Simulation summary

## BaMg₂Si₂ [I4/mmm]
r2SCAN+rVV10 results
calculated density: 3.40 g/cm3
E_hull (compound itself excluded from the hull): -11 meV atom⁻¹
cohesive energy: 3.52 eV per atom
DOS at EF: 0.15 per eV per atom

## CaZn₂N₂ [P3̄m1]
r²SCAN results
calculated density: 5.39 g/cm3
E_hull (compound itself excluded from the hull): -95 meV atom⁻¹
cohesive energy: 3.47 eV per atom